Y on Mo's site in free-standing monolayer 2H-MoSe2 was studied in HSE06 (remark: a further charge may be stable), where its maximum stable charge state equals 0.00 e and its lowest stable charge state equals -2 e.